Simulation summary

Q: What does r2SCAN-D4/SMD//B3LYP-D4 with 12 explicit outer waters give for the aqueous equilibrium [TiF3(OH)(H2O)2] ⇌ [TiF3(OH)2]⁻ + H2O + H⁺ (remark: the same calculation in ωB97M-V/SMD missed its lab check; the method's mean absolute error on like measurements is 2.6 log units)?
A: The pK_a at 25 °C is 3.7.

Q: What does DLPNO-CCSD(T)/CBS//B3LYP-D4 plus ωB97M-V/SMD solvation with no outer waters and a literature proton hydration energy give for the acid dissociation C$_{7}$H$_{4}$NO$_{4}$⁻ ⇌ C$_{7}$H$_{3}$NO$_{4}$²⁻ + H⁺ in aqueous solution (ligand, in any protonation state: dipicolinate) (remark: the same calculation in ωB97M-V/SMD missed its lab check; the method's mean absolute error on like measurements is 3.2 log units)?
A: The pK_a at 25 °C is 10.4.